{"formula": "wurtzite GaN", "sg": "P63mc", "case": "point defect Os_Ga, charge +2, spin 1/2, about Cs symmetry, nucleus: Ga with 4 N at 1.91 to 2.05 Å, 3.21 Å from the atom with the most spin, mean of 2 alike", "xc": "HSE", "remark": "the isotropic part lacks core polarization", "gallium-69 contact hyperfine constant [MHz]": 42.3, "dipolar hyperfine coupling T(⁶⁹Ga) (A∥ = A_iso + 2T) [MHz]": 6.28}